Computed values

formula & space group & theory & net magnetization [μB per atom] \\
\hline
Ba$_2$GdNbO$_6$ double perovskite & I4/m & revPBE & 0.70 \\